Formula; System; Method; Remark; Outward kinetic energy of escaped aluminum (estimated, 4.734 eV recoil) [eV]; Outward kinetic energy of escaped aluminum (estimated, 5.262 eV recoil) [eV]
initially bare Al(111), then modified (added H: 1.2 per nm²); recoil ejection of AlH from the surface, kick along the outward normal to the group AlH as a whole, which has 9 Al-Al and 2 H-Al bonds to the surface and whose Al lies 0.86 Å below the highest atom, 0.83 nm² cell at 0 K; r²SCAN molecular dynamics; not checked against measurements; 0.30; 0.85